We ran HSE06 on r2SCAN geometries on a Ga atom (neighbours O at 1.79, 1.82 and 1.82 Å; nearest metal Ga at 3.27 Å; 1.83 Å from the defect) at an O vacancy (charge +1; the missing O was bonded to 2 Ga and 1 Zn; nearest metals Ga at 1.7 Å, Ga at 1.8 Å, Zn at 3.3 Å, Ga at 3.9 Å and In at 3.9 Å) in InGaZnO$_4$ (amorphous, low density, 5.24 g/cm³) (remark: a learned potential made the glass; this form is never the stable one in HSE06) and found that its net s spin on the atom (in its PAW sphere) is 0.017 electrons, its net p spin on the atom (in its PAW sphere) is 0.035 electrons and its net d spin on the atom (in its PAW sphere) is 0.012 electrons.